C49 HfSi2 (space group Cmcm), r2SCAN structure, axes c < a < b by r2SCAN + SOC + Boltzmann transport with a constant mean free path (remark: not checked against measurements) -> transverse orbital magnetoresistance Δρ/ρ at Bλ = 100 T nm (averaged over three axes) 2.0 %, transverse orbital magnetoresistance Δρ/ρ at Bλ = 1000 T nm (averaged over three axes) 55 %, orbital Δρ∥/ρ0 averaged over three axes at Bℓ = 100 T·nm 1.2 %, orbital Δρ∥/ρ0 averaged over three axes at Bℓ = 1000 T·nm 29 %
H3O⁺-assisted cleavage of the Al–N bond by HF in water for the Al(OH)2(H2O)-NHAl(OH)2(H2O) cluster model of AlN, 3 further explicit waters, etchant at 1 mol/L, its parts already together, a path on which the metal first binds the new group by DLPNO-CCSD(T)/CBS//B3LYP-D4 plus ωB97M-V/SMD solvation (remark: this method missed its lab check; the change with temperature is unreliable; the metal has fewer neighbors than in many solids, so may react far more easily than its film; the metal may hold too few waters; ωB97M-V's barriers on metals are below measured ones; forms with a further bridge, which can be much lower, were left out) -> common logarithm of the transition-state theory (TST) rate per bond per second with 1 molar pre-associated etchant at 80 °C 1.5
hydroxylated anatase TiO2 (001) facet with 4.7 singly coordinated OH groups per nm², C atom (in C6H19N2Si, which has no bond to the surface; bonded to 3 H and N; C-N 1.49 Å; one of 3 alike) of reacted SiMe2(NMe2)2 (turned into C6H19N2Si (with H from the slab, with no bond to the surface)), coverage 0.78 per nm² by r2SCAN ΔSCF on r2SCAN+rVV10 geometries (remark: not checked against measurements; the real surface's full reconstruction is left out; other products may be lower) -> C 1s core-level binding energy minus that of C bonded to 3 H and one N in SiMe2(NMe2)2(g) 0.98 eV, initial-state shift ΔE_init(C 1s) relative to C bonded to 3 H and N in a free SiMe2(NMe2)2 molecule 2.02 eV, final-state (FS) component of the C 1s core-electron binding energy shift from C coordinated by 3 H and one N in gas-phase bis(dimethylamino)dimethylsilane (BDMADMS) -1.04 eV
gaseous InCl2(hmds), hmds: bis(trimethylsilyl)amido by PBE0-D3(BJ) -> In-Cl bond length (central atom to ligand) 2.318 angstrom, In-N bond length (central atom to ligand) 2.017 angstrom, IAO charge on the central In 1.05 e, QTAIM charge on the central In 1.65 e
gaseous ZrEt4, name: tetraethylzirconium by binary-encounter-Bethe (BEB) theory on Hartree-Fock orbitals with an ωB97M-V threshold (remark: not checked against measurements; Hartree-Fock's electronic state may differ from DFT's) -> total electron ionization cross section at 10 eV 0.777 Å², total electron ionization cross section at 12 eV 2.16 Å², total electron ionization cross section at 15 eV 4.85 Å², total electron ionization cross section at 20 eV 11.2 Å², total electron ionization cross section at 30 eV 20.0 Å², total electron ionization cross section at 50 eV 27.0 Å²
vacuum-separated HfO2 (101) slab containing 5 cation planes and constructed from the tetragonal structure (space group P42/nmc), indexed on a 3.6 × 3.6 × 5.2 Å cell, with 6 H2O taken up on each face per 45 Å² cell by r2SCAN+rVV10 (remark: not checked against measurements) -> mean nearest-neighbor cation–anion distance in cation layer 1 from the surface (two-face average) 2.116 angstrom, mean nearest-neighbor cation–anion distance in cation layer 2 from the surface (two-face average) 2.138 angstrom, mean nearest-neighbor cation–anion distance in cation layer 3 from the surface (two-face average) 2.138 angstrom
bare Ru(0001) surface, reaction SiMe3(OMe) → SiMe3* + OMe* (SiMe3(OMe) = methoxytrimethylsilane), 1.01 nm² cell by RPBE//r2SCAN+rVV10 (remark: r2SCAN+rVV10 missed its lab check on barriers; from a constrained structure, not a true saddle) -> activation energy from the adsorbed state 1.19 eV, saddle-point energy relative to the isolated reactants 1.84 eV
the 180° domain wall on (10-10) in wurtzite Al0.833Yb0.167N, the zigzag inversion boundary IDB*, one random arrangement of 216 sites by r2SCAN on r2SCAN+rVV10 geometries (remark: not checked against measurements) -> domain wall energy density 192 mJ/m², mean domain-wall motion barrier (rigid planar wall, one step) 489 mJ/m²
Zn substituting for Mo in free-standing monolayer 2H-MoS2 by r2SCAN+rVV10 + SOC (remark: such values missed their lab check) -> ε(0/1+) − Ev 0.04 eV, Ec − ε(0/1+) 1.69 eV, charge-state transition energy E(+1/0) on the absolute vacuum scale -6.08 eV, ε(1−/0) − Ev 0.91 eV, Ec − ε(1−/0) 0.82 eV, charge-state transition energy E(0/-1) on the absolute vacuum scale -5.21 eV
amorphous InGaZnO4 quenched at 3 K/ps, O atom (bonded to 2 In, 1 Ga and 1 Zn; 3.21 Å from the defect) at an O vacancy holding two H (charge +2; as one H on metal and a hydroxyl; the missing O was bonded to 1 In, 1 Ga and 1 Zn; nearest metals In at 2.0 Å, Ga at 2.0 Å, Zn at 2.5 Å, Zn at 2.9 Å and Ga at 2.9 Å) by LAK on r2SCAN geometries (remark: such values missed their lab check; a learned potential made the glass) -> C_Q(¹⁷O) -2.59 MHz
the reaction Cu(CH3N(CH3)CH2CH(CH2)O)(dmap)* → Cu(dmap)* + CH3N(CH3)CH2CH(CH2)O* on Al-terminated θ-CuAl2(001), dmap: 1-dimethylamino-2-propoxide by RPBE//rev-vdW-DF2 (remark: a bond is so stretched that an adsorbate may be little more than its pieces; the barrier may be too low, as DFT didn't follow the whole path; the top lies below the separated reactants or products) -> forward activation barrier from the adsorbed reactant -0.09 eV
gas-phase reaction SiCl3(NEt2) → SiCl2(NEt2) + Cl by ωB97M-V//PBE0-D3(BJ) -> BDE at 298 K 470.5 kJ mol⁻¹, Gibbs energy change on reaction at 298 K and 1 bar 428 kJ mol⁻¹, Gibbs energy change on reaction at 500 K and 1 bar 398 kJ mol⁻¹, Gibbs energy change on reaction at 700 K and 1 bar 368 kJ mol⁻¹